* ZnGaAsS (Pmm2), wavelength: 530, thickness: 600, diameter: 10, bias: 0.5, gap: HSE06, bands: semilocal: a photodiode's simulation (drift-diffusion, with HSE06's gap and AMSET on r2SCAN's bands) photodiode bandwidth 68.32 GHz, quantum efficiency at 530 nm 80 %, bandwidth-efficiency product 54.64 GHz, saturation current density 12089.0 A/cm²